{"formula": "MgIn2S4", "sg": "P4122", "case": "(211) surface", "xc": "r2SCAN+rVV10", "surface formation energy [J/m²]": 0.71}
{"formula": "(1 0 3)-oriented tetragonal TbNi2Si2 surface", "sg": "I4/mmm, tetragonal", "case": "spin-unpolarized", "xc": "r²SCAN", "work function Φ [eV]": 4.14}